First-principles data

cobalt(II) telluride (P6_3/mmc, hexagonal) by GGA-PBEsol => frequency of the lowest Γ-point optical mode (negative values denote imaginary frequencies) 104.4 cm^-1, 300 K lattice-scattering resistivity in the basal plane 17.34 uOhm cm, 300 K lattice-scattering resistivity along c 20.45 uOhm cm, electron-phonon coupling parameter 0.369, electronic MFP λ_e (T = 300 K) 5.971 nm